{"compound": "Ge4Se3S", "space_group": "P-1", "system": "interstitial Cl, an ordered alloy", "method": "DD-RSH-CAM", "remark": "a lower state may be missing; this method missed its lab check", "upper limit of the stable charge-state range [e]": 1, "minimum stable charge state [e]": -1}
{"compound": "zinc-blende GaAs", "space_group": "F-43m", "system": "H on As's site", "method": "DD-RSH-CAM", "remark": "a further charge may be stable", "upper limit of the stable charge-state range [e]": 2, "minimum stable charge state [e]": -2}
{"compound": "wurtzite ZnO", "space_group": "P63mc", "system": "Mo on Zn's site", "method": "r2SCAN with HSE06 band edges", "remark": "a further charge may be stable", "upper limit of the stable charge-state range [e]": 4, "minimum stable charge state [e]": 1}
{"compound": "Cu2O", "space_group": "Pn-3m", "system": "Mg on Cu's site", "method": "DD-RSH-CAM", "remark": "a further charge may be stable; this method missed its lab check", "upper limit of the stable charge-state range [e]": 1, "minimum stable charge state [e]": 0.00}
{"compound": "C-type yttrium oxide", "system": "silver atom occupying an yttrium lattice site, on the 8a site with 6 O neighbours at a mean 2.28 Å", "method": "HSE06", "upper limit of the stable charge-state range [e]": 2, "minimum stable charge state [e]": -2}
{"compound": "tetragonal GeSi3", "space_group": "P-4m2", "system": "calcium atom occupying a silicon lattice site, an ordered alloy, on the 2g site with 2 Si + 2 Ge neighbours at a mean 2.38 Å", "method": "r2SCAN with HSE06 band edges", "remark": "a further charge may be stable; this method missed its lab check", "upper limit of the stable charge-state range [e]": 0.00}
{"compound": "2H-molybdenum disulfide", "space_group": "P63/mmc", "system": "lithium atom occupying a molybdenum lattice site", "method": "HSE06", "upper limit of the stable charge-state range [e]": 0.00}
{"compound": "zinc-blende AlAs", "space_group": "F-43m", "system": "interstitial Ti", "method": "DD-RSH-CAM", "remark": "a lower state may be missing; a further charge may be stable; this method missed its lab check", "upper limit of the stable charge-state range [e]": 2, "minimum stable charge state [e]": 0.00}
{"compound": "monoclinic hafnium oxide", "space_group": "P21/c", "system": "cobalt atom occupying a hafnium lattice site", "method": "r2SCAN with HSE06 band edges", "remark": "this method missed its lab check", "upper limit of the stable charge-state range [e]": 1, "minimum stable charge state [e]": -3}
{"compound": "tetragonal barium titanate", "space_group": "P4mm", "system": "interstitial chlorine atom", "method": "HSE06", "remark": "the perfect host is probably unstable at 0 K; a lower state may be missing; the guest may have taken a host atom's site; this method missed its lab check", "upper limit of the stable charge-state range [e]": 1, "minimum stable charge state [e]": -1}
{"compound": "gallium nitride", "system": "interstitial fluorine atom", "method": "r2SCAN with HSE06 band edges", "remark": "a lower state may be missing", "upper limit of the stable charge-state range [e]": 1, "minimum stable charge state [e]": -1}
{"compound": "gallium phosphide", "system": "interstitial zinc atom", "method": "DD-RSH-CAM", "remark": "a lower state may be missing; a further charge may be stable; this method missed its lab check", "upper limit of the stable charge-state range [e]": 2}
{"compound": "In3AlAs4", "space_group": "P-43m", "system": "Sn on Al's site, an ordered alloy", "method": "r2SCAN+rVV10 with HSE06 band edges", "remark": "this method missed its lab check", "upper limit of the stable charge-state range [e]": 1, "minimum stable charge state [e]": 0.00}
{"compound": "Ga-site Te in free-standing GaTe single layer", "method": "dielectric-dependent range-separated hybrid r2SCAN", "largest stable q (signed) [e]": 1, "lowest stable charge state [e]": -1}
{"compound": "germanium", "system": "interstitial molybdenum atom", "method": "DD-RSH-CAM", "remark": "a lower state may be missing; this method missed its lab check", "upper limit of the stable charge-state range [e]": 1, "minimum stable charge state [e]": 0.00}
{"compound": "zinc selenide", "system": "sodium atom occupying a zinc lattice site", "method": "r2SCAN with HSE06 band edges", "remark": "a further charge may be stable; this method missed its lab check", "upper limit of the stable charge-state range [e]": 0.00, "minimum stable charge state [e]": -1}
{"compound": "HfZrO4", "space_group": "P-1", "system": "B on O's site, an ordered alloy, on the 2i site with 1 Hf + 2 Zr + 1 O neighbours at a mean 2.20 Å", "method": "HSE06", "remark": "a further charge may be stable", "upper limit of the stable charge-state range [e]": 5, "minimum stable charge state [e]": -3}
{"compound": "α-aluminum fluoride", "system": "interstitial boron atom", "method": "HSE06", "remark": "a lower state may be missing; this method missed its lab check", "upper limit of the stable charge-state range [e]": 3, "minimum stable charge state [e]": -1}
{"compound": "tetragonal lead titanate", "system": "hydrogen atom occupying an oxygen lattice site, on the 1b site with 1 Ti neighbours at a mean 1.76 Å", "method": "DD-RSH-CAM", "remark": "a further charge may be stable; this method missed its lab check", "upper limit of the stable charge-state range [e]": 1, "minimum stable charge state [e]": 0.00}
{"compound": "Sb_Mo point defect in suspended monolayer 2H-MoTe2", "method": "HSE06", "largest stable q (signed) [e]": 1, "lowest stable charge state [e]": -1}
{"compound": "cubic perovskite strontium titanate", "system": "silicon atom occupying a titanium lattice site", "method": "r2SCAN with HSE06 band edges", "upper limit of the stable charge-state range [e]": 2, "minimum stable charge state [e]": 0.00}
{"compound": "BN", "space_group": "F-43m", "system": "Be on B's site", "method": "HSE06", "remark": "a further charge may be stable; not checked against measurements", "upper limit of the stable charge-state range [e]": 0.00, "minimum stable charge state [e]": -1}
{"compound": "cubic carbon", "space_group": "Fd-3m", "system": "substitutional vanadium", "method": "HSE06", "remark": "this method missed its lab check", "upper limit of the stable charge-state range [e]": 1, "minimum stable charge state [e]": -1}
{"compound": "anatase titanium dioxide", "system": "interstitial phosphorus atom", "method": "r2SCAN with HSE06 band edges", "remark": "a lower state may be missing; a further charge may be stable", "upper limit of the stable charge-state range [e]": 5, "minimum stable charge state [e]": 3}
{"compound": "gallium antimonide", "system": "interstitial nitrogen atom", "method": "DD-RSH-CAM", "remark": "a further charge may be stable; a lower state may be missing; this method missed its lab check", "upper limit of the stable charge-state range [e]": 0.00, "minimum stable charge state [e]": -1}
{"compound": "monoclinic zirconia", "space_group": "P21/c", "system": "magnesium atom occupying a zirconium lattice site", "method": "r2SCAN with HSE06 band edges", "remark": "a further charge may be stable", "upper limit of the stable charge-state range [e]": 0.00, "minimum stable charge state [e]": -2}
{"compound": "zinc-blende InAs", "space_group": "F-43m", "system": "Pt on In's site", "method": "r2SCAN+rVV10 with HSE06 band edges", "remark": "this method missed its lab check", "upper limit of the stable charge-state range [e]": 1, "minimum stable charge state [e]": 0.00}
{"compound": "magnesium oxide", "system": "lead atom occupying a magnesium lattice site", "method": "r2SCAN with HSE06 band edges", "remark": "a further charge may be stable", "upper limit of the stable charge-state range [e]": 2, "minimum stable charge state [e]": 0.00}
{"compound": "rutile germanium dioxide", "system": "gallium atom occupying a germanium lattice site", "method": "DD-RSH-CAM", "remark": "a lower state may be missing; a further charge may be stable; this method missed its lab check", "upper limit of the stable charge-state range [e]": 1, "minimum stable charge state [e]": -1}
{"compound": "diamond cubic Si", "space_group": "Fd-3m", "system": "interstitial Cu", "method": "r2SCAN with HSE06 band edges", "remark": "a lower state may be missing", "upper limit of the stable charge-state range [e]": 1, "minimum stable charge state [e]": 0.00}
{"compound": "2H-MoSe2", "space_group": "P63/mmc", "system": "As on Se's site", "method": "HSE06", "remark": "not checked against measurements", "upper limit of the stable charge-state range [e]": 0.00, "minimum stable charge state [e]": -1}
{"compound": "γ-InSe", "space_group": "R3m", "system": "interstitial Si", "method": "HSE06", "remark": "a lower state may be missing; this method missed its lab check", "upper limit of the stable charge-state range [e]": 2, "minimum stable charge state [e]": 0.00}